Computed values

compound, space group, case, functional, remark, result
hydroxylated monoclinic ZrO2 (001) with a bridging OH density of 7.5 nm⁻², -, "reaction O-Ti(OiPr)3* + H2O → O-Ti(OH)(OiPr)2* + iPrOH (co-reactant's ligand exchange; following O-H* + Ti(OiPr)4 → O-Ti(OiPr)3* + iPrOH; the grafted Ti is bonded to two O and one OH of the surface), 1.07 nm² cell", r2SCAN+rVV10, -, E_HOMO − E_vac of the slab before the reaction step -6.19 eV; pre-reaction slab LUMO (vs. vacuum) -2.14 eV; Δμz per cell at the TS relative to the surface before reaction (z along the outward normal) 0.24 e Å
gaseous Ni(NH2NH)(dmap), -, dmap: 1-dimethylamino-2-propoxide, ωB97M-V//ωB97X-V, -, singlet–triplet energy difference (triplet minus singlet) 21.4 kJ/mol
bare wurtzite ZnO(10-10), -, "ligand transfer O* + BF3 → O-BF2* + F*, which hands F to a top Zn atom (originally bonded to 3 O), 1.34 nm² cell", RPBE//r2SCAN+rVV10, not checked against measurements; a higher saddle may lie on the way, activation barrier relative to the adsorbed state 0.37 eV
the reaction TaBr5* → TaBr4* + Br* on Si-terminated TaSi2(10-12) precovered with 6.5 Br per nm², -, 1.53 nm² cell, RPBE//rev-vdW-DF2, "only an estimate, as no saddle converged; the reactant is unbound in this method, so this means little", "forward barrier Ea,fwd, referenced to the adsorbed reactant 1.60 eV"
NiCl2(10-14) slab with one more NiCl2 unit, -, "reaction NiH2* → NiH2(g) at the added Ni atom (originally bonded to 4 Cl), 1.44 nm² cell", HSE06-D3(BJ)//r2SCAN+rVV10, not checked against measurements; a state may be metastable; another spin state is close in energy, energy required for desorption of the etch product 2.08 eV
Ni, Fm-3m, "in tension along [211], other stresses relaxed", PBEsol, -, volume change at 1% tensile strain 0.4 %; volume change at 2.5% tensile strain 1.1 %; volume change at 5% tensile strain 2.3 %; volume change at 7.5% tensile strain 3.4 %
"Na-doped CdTe (F-43m, 4.5×10²⁰ cm⁻³, 3.12% of Cd sites substituted)", -, "periodic array of neutral dopants, at the undoped r2SCAN+rVV10 lattice, no spin-orbit coupling", TASK on r2SCAN geometries, not checked against measurements, E_VBM − EF 0.117 eV; conduction band edge energy measured from the Fermi level 2.155 eV
hydroxylated m-HfO2(001) slab with 7.6 bridge-bonded OH per nm² of surface, -, "surface O atom (bonded to 2 Hf; accepting an H bond from N; 0.1 Å below the adsorbate-free surface's top heavy atom) beside reacted Zr(NMe2)4 (turned into C8H26N4Zr (with H2 from the slab, on O)), coverage 0.95 per nm²", r2SCAN on r2SCAN+rVV10 geometries, other products may be lower, Bader charge on O in the ground state -1.27 e; q_Bader(O) with the core hole (hole charge included) -0.77 e
reaction Hf(N(CH3)2)(Cp)* → Hf(Cp)* + N(CH3)2* on Hf/N-terminated HfN(100), -, -, harmonic transition-state theory on rev-vdW-DF2, this method missed its lab check on barriers, "log10 k_fwd (s⁻¹) at 200 °C -4.2; log10 k_fwd (s⁻¹) at 300 °C -1.1; log10 k_fwd (s⁻¹) at 400 °C 1.0; log10 kb (s⁻¹ per site, unit coverages) at 300 °C 7.4"
GaAlAs2 (P-4m2) with Si on 1.56% of the As sites (3.4×10²⁰ cm⁻³), -, "ordered alloy, periodic array of neutral dopants, at the undoped r2SCAN lattice, no spin-orbit coupling", TASK on r2SCAN geometries, the same calculation in HSE06 missed its lab check, theoretical dopant-induced band-gap change ΔEg between host-derived band edges -0.063 eV
cubic gallium phosphide, -, "N-Si pair (N_P–Si_Ga), charge 0, spin 1/2, about Cs symmetry, nucleus: Ga with 4 P at 2.35 to 2.41 Å, 4.07 Å from the atom with the most spin, mean of 2 alike", r2SCAN on HSE06 geometries, probably depends on the cell's size, net unpaired spin inside the atomic Voronoi polyhedron 0.026 electrons
Al3Ru2, I4/mmm, "helium trapped by the ruthenium vacancy, He next to 9 Al and 5 Ru", RPBE on rescaled r2SCAN geometries, not checked against measurements, "vacancy trapping energy of interstitial helium neglecting zero-point energy (positive when trapping is favorable) 2.72 eV; zero-point-corrected vacancy binding energy E_bind of interstitial He (ZPE from r2SCAN, positive when binding is favorable) 2.74 eV"
zinc blende AlN with Ca on 4.17% of the cation sites and Sn on 4.17% of the cation sites, -, "stress-free, one quasi-random Al44Ca2Sn2N48 cell", r2SCAN+rVV10, not checked against measurements, a-axis lattice constant 4.423 Å
amorphous La2Hf2O7, -, "reaction La-O + H2O → La-OH + H-O of one molecule with one La-O bond, at one 2.5 Å bond picked for a low product, with the attacked La bonded to 7 O, and the leaving O to 2 Hf and 1 La at angles of 105° and 108° to the bond", r2SCAN+rVV10, this method missed its lab check on reaction energies; a learned potential made the glass; other bonds change too; the search is unsure in glasses with a metal; the attacked bond doesn't fully break; the energy may include a settling of the glass, "ΔE_rxn (vs. free molecule + empty glass, negative = favourable) -1.83 eV"
the aqueous cleavage of the Hf-O bond of Hf(OH)3-OZr(OH)3 (a cluster model of doped or mixed HfO2) by H2O2 (keeping its O-O bond), -, "3 further explicit waters, etchant at 1 mol/L, a path on which the metal first binds the new group", r2SCAN-D4/SMD//B3LYP-D4, "this method missed its lab check; includes the metal's uptake of water; the metal may hold too few waters; forms with a further bridge, which can be much lower, were left out", "G(reactant complex) − G(separated reactants) at 25 °C -73.4 kJ/mol; Gibbs energy of activation Δ‡G for TS1 measured from the isolated reactants (formation of the Hf-O bond, 25 °C) -60.2 kJ/mol; G_rel of the 1st intermediate (intact bond, new metal-bound group other than H2O, T = 25 °C, referenced to separated reactants) -88.2 kJ/mol; free energy of intermediate 2, with the bond unbroken and a new non-aqua ligand on the metal centre, relative to the isolated reactants at 25 °C -113.6 kJ/mol; G(INT3) − G(separated reactants) at 25 °C with the bond intact and a new non-water group bound to the metal -112.4 kJ/mol"
•Si≡O_3 centre near the Si(001)/SiO2 interface (model 3), -, "3.6 Å into the amorphous SiO2 from interface 2, total charge 0, reaction: Si-H + H2O → Si-OH + H2", r2SCAN + transition-state theory with a kT/h prefactor, one path at one site in one model; not checked against measurements, "log10(kf/s⁻¹) with zero-point energy correction at 125 °C -4.3; log10(kf/s⁻¹) with zero-point energy correction at 400 °C 3.0; log10 kr (s⁻¹, ZPE-corrected, T = 125 °C) -15.5; log10 kr (s⁻¹, ZPE-corrected, T = 400 °C) -3.7"
Si2CN4 (silicon carbodiimide nitride), Aea2, Li on the Si site (Li_Si), DD-RSH-CAM, -, ε(3+/0) − Ev 2.16 eV; Ec − ε(3+/0) 5.30 eV; ε(0/-) − Ev 2.45 eV; Ec − ε(0/-) 5.01 eV; ε(-/2-) − Ev 2.93 eV; Ec − ε(-/2-) 4.53 eV
Ga-Zn-O in the amorphous phase (Ga:Zn at. ratio 1:2), -, "Zn atom (bonded to 4 O; 3.24 Å from the defect) at interstitial H (charge -1; as H on metal; nearest metals Zn at 1.6 Å, Zn at 2.0 Å, Zn at 2.7 Å, Zn at 2.9 Å and Zn at 3.0 Å)", r2SCAN, such values missed their lab check; a learned potential made the glass; usually not the lowest form at this charge; includes a lasting rearrangement of the glass, zinc-67 quadrupolar coupling C_Q 37.0 MHz; EFG tensor asymmetry 0.52
amorphous In-Ga-Zn oxide (In:Ga:Zn = 2:3:1), -, "O atom (bonded to 2 In and 1 Ga at 1.81 to 2.24 Å), defect-free, quenched sample 8", r2SCAN, such values missed their lab check; a learned potential made the glass, ¹⁷O quadrupole coupling C_Q (eQV_zz/h) 5.29 MHz; EFG tensor asymmetry 0.52
oxygen vacancy near the interface of germanium (001) with SiO2, -, "0.5 Å into the amorphous SiO2 from interface 1, total charge 0, reaction: Si-Ge + H2O → Si-OH + H-Ge", r2SCAN + harmonic transition-state theory, "one path at one site in one model; may include a change elsewhere in the stack; more than one step, with one saddle converged; only H's modes are counted, with one too many at the saddle; no tunnelling; not checked against measurements", deuterium kinetic isotope effect (kH/kD) on the forward rate constant at 125 °C 2.1; deuterium kinetic isotope effect (kH/kD) on the forward rate constant at 400 °C 1.5; reverse H/D kinetic isotope effect at 125 °C 0.9; reverse H/D kinetic isotope effect at 400 °C 0.9
O vacancy near the interface of amorphous Al2O3 on bixbyite In2O3(001), -, "4.8 Å into the bixbyite In2O3 from interface 2, at a site bonded to 4 In, Fermi level at the VBM of bixbyite In2O3, against O2 molecules", r2SCAN, one site in one model; not checked against measurements, "ΔEf, charge state 0 4.11 eV"
interstitial hydrogen near the interface between amorphous Al2O3 and the underlying amorphous SiO2, -, "1.5 Å into the amorphous Al2O3 from interface 1, bonded to 1 O at charge +1, bonded to 2 Al at charge -1", HSE06, "one site in one model; the H stays a proton, with its electrons on the stack's own atoms; its depth differs with its charge; this method missed its lab check", "spacing of the (q/q−1) and (q+1/q) charge transition levels, U_eff = ε(q/q−1) − ε(q+1/q), at q = 0 -3.13 eV"
diamond cubic silicon, -, "In-Ni pair (In_Si–Ni_i), net spin 1 μB at charge 0 and 0 μB at charge -1, in a metastable form at charge 0", DD-r2SCAN, depends on the cell's size; such values missed their lab check, "vertical luminescence energy for conduction-band electron capture, initial defect charge 0 0.90 eV; vertical defect-to-conduction-band transition energy, initial charge -1 0.95 eV; Eem for hole capture at q = -1 (vertical, if radiative) 0.20 eV; vertical photoionization energy for hole emission from charge state 0 0.24 eV"
Ga-Zn-O in the amorphous phase (Ga:Zn at. ratio 1:1), -, "O atom (bonded to 1 Ga and 2 Zn at 1.79 to 1.97 Å), defect-free, quenched sample 6", HSE06 on r2SCAN geometries, such values missed their lab check; a learned potential made the glass, ¹⁷O quadrupole coupling C_Q (eQV_zz/h) 5.96 MHz
wurtzite gallium nitride, -, "Al-Mg pair (Al_Ga–Mg_Ga), charge 0, spin 1/2, about C1 symmetry, nucleus: Mg with 4 N at 2.04 to 2.05 Å, part of the defect, 2.05 Å from the atom with the most spin", HSE06, may not be the lowest state of this charge; not fully relaxed; the cell is far too small for this state, ²⁵Mg quadrupolar coupling constant CQ -1.17 MHz; asymmetry parameter of the electric-field-gradient (EFG) tensor 0.84; net unpaired spin inside the atomic Voronoi polyhedron 0.000 electrons; s contribution to the site's PAW-sphere spin magnetisation -0.001 electrons; integrated d spin density inside the atomic PAW sphere 0.001 electrons
gas-phase formation of MoOClI3 and HCl from MoOCl2I2 and HI by protonolysis, -, -, transition-state theory with Eckart tunneling on PW6B95-D3(BJ)//ωB97X-D3(BJ), the same calculation in ωB97M-V missed its lab check on rates, base-10 logarithm of the limiting high-pressure rate constant k∞ in cm³ molecule⁻¹ s⁻¹ at 100 °C -18.6; base-10 logarithm of the limiting high-pressure rate constant k∞ in cm³ molecule⁻¹ s⁻¹ at 200 °C -17.6; base-10 logarithm of the limiting high-pressure rate constant k∞ in cm³ molecule⁻¹ s⁻¹ at 300 °C -17.0; base-10 logarithm of the limiting high-pressure rate constant k∞ in cm³ molecule⁻¹ s⁻¹ at 400 °C -16.5
W (tungsten), Im-3m, "Sb diffusing by the vacancy mechanism, on W's site, paired with a vacancy of W", r2SCAN, -, antimony Bader net charge in the minimum-energy state -0.32 e; magnetic moment of Sb in the lowest-energy state 0 μ_B; ΔV_rel (ground state) -2.1 Å^3; minimum Sb-W distance in the ground state 2.73 Å
reaction AlH3(N(CH3)3)* → AlH3* + N(CH3)3* on Mo(110) carrying 10.7 preadsorbed O per nm², -, 1.12 nm² cell, RPBE//rev-vdW-DF2, "the layer has a lower arrangement that the search missed; the layer rearranges into a higher form than its reference, and a lower one may exist; only an estimate, as no saddle converged; further bonds break past the saddle", apparent activation energy relative to the gas-phase reactant -0.59 eV
β-Si3N4(0001) with 6.0 NH2/nm² and 6.0 NH/nm², -, "band of the N-H stretch of hydrogen-bonded NH2 bonded to Hf and Si (the lower in wavenumber of 2 such; one mode per cell) at the reacting site before the step N-H* + N-Hf(NH2)3* → (N)2Hf(NH2)2* + NH3 (earlier: HfCl4 binds at N-H and loses Cl as HCl, then NH3 replaces the grafted group's Cl with NH2, releasing HCl (three times)), 1.5 nm² cell", r2SCAN+rVV10, not checked against measurements, surface-normal component of the infrared intensity per cell 16 km/mol
ZrSiO4, I41/amd, interstitial Ag, HSE06, a lower state may be missing; the carriers may be the host's own; a charge may not be stable; a further charge may be stable; this method missed its lab check, most positive thermodynamically stable charge state 3 e
In-Ga-O in the amorphous phase (In:Ga at. ratio 1:1), -, "In atom (bonded to 5 O; 2.70 Å from the defect) at interstitial H (charge -1; as a hydroxyl; nearest metals Ga at 2.4 Å, In at 2.7 Å, In at 2.8 Å, Ga at 3.0 Å and Ga at 3.1 Å)", r2SCAN, "such values missed their lab check, which had only other elements; a learned potential made the glass; it may ionize in a larger cell; metals trap two of the electrons, and in HSE06 such forms are almost never as stable as charge +1", ¹¹⁵In quadrupole coupling C_Q (eQV_zz/h) 255 MHz; EFG tensor asymmetry 0.81
"initially clean, unterminated 4H-SiC(11-20) after adsorbing 0.9 nm⁻² of S", -, "reaction 1/2 S2(g) → S(surface), 1.07 nm² cell", HSE06//r2SCAN+rVV10, r2SCAN+rVV10 missed its lab check on metals, mean energy of reaction for building up this coverage from zero -1.96 eV